Calculated properties

Calculations on V2NbMoS8 (Imm2) with v2-sregTM yield a near-Fermi-level density of states (DOS, window half-width ≈ 0.4 eV) of 0.420 states/eV per atom, a spin polarization near the Fermi level of -18.30 % and a highest spin moment of any atom of 0.947 Bohr magnetons.